tetragonal BaTiO₃ (100)/orthorhombic Pb₂OClF (010) stack
functional: r2SCAN+rVV10
W_sep: 0.555 J m-2
minimum interfacial distance: 2.47 Å
interface dipole potential: -0.00745 eV

cubic GaSb (110) with an antiperovskite Ti₃InN (100) overlayer
functional: r2SCAN+rVV10 with HSE06 band edges
remark: this method failed a lab check: a barrier's change between two metals on one substrate
φBn: 0.522 eV
φBp: 0.0919 eV

BiBrTe/PtTeS vdW heterojunction
functional: r2SCAN+rVV10
interface binding energy: 13.8 meV Å⁻²
van der Waals gap: 3.36 Å
interface dipole energy: -0.307 eV

Fd-3m LuIr2(110) on R-3c LaAlO3(11-20)
functional: r2SCAN+rVV10
remark: this method failed a lab check: work of separation
W_sep: 2.11 J m-2

L12 ThRh₃ (100)/cubic CrN (100) stack
functional: r2SCAN+rVV10
minimum interfacial distance: 2.04 Å
interface dipole potential: 1.32 eV

β-Mn-type Mo₃Al₂C (100)/hexagonal Ru (0001) stack
functional: r2SCAN+rVV10
W_sep: 4.59 J m-2
minimum interfacial distance: 2.06 Å
contact potential difference Φ(Mo₃Al₂C) − Φ(Ru): -0.815 eV

BaGeS₃ (P2₁/c)
functional: HSE06 with spin-orbit coupling where it matters, at 300 K
n-type DOS effective mass md* at the HSE06 level: 3.03 m_0

Ni₃Ir on top of amorphous ZrO₂
functional: r2SCAN meta-GGA
remark: a learned potential made the glass; this method failed a lab check: effective work function on HfO₂
effective workfunction Φ_eff: 4.46 eV

R-3m Ba3V2O8(0001) on Fd-3m ZnRh2O4(111)
functional: r2SCAN+rVV10
W_sep: 1.84 J m-2
minimum interfacial distance: 2.05 Å
interface dipole potential: -2.06 eV

cubic YIr₂ (100)/fcc Cu (100) stack
functional: r2SCAN+rVV10
W_sep: 3.08 J m-2
minimum interfacial distance: 2.42 Å
contact potential difference Φ(YIr₂) − Φ(Cu): 0.202 eV

perovskite SrBiO₃ (011)/hexagonal InN (101̄0) interface
functional: r2SCAN+rVV10 with HSE06 band edges
VBO (SrBiO₃ − InN): 0.438 eV
CBO (SrBiO₃ − InN): 0.843 eV

cubic YNiBi (110)/cubic MgSe (100) interface
functional: r2SCAN+rVV10 with HSE06 band edges
VBO (YNiBi − MgSe): 2.12 eV
CBO (YNiBi − MgSe): -0.196 eV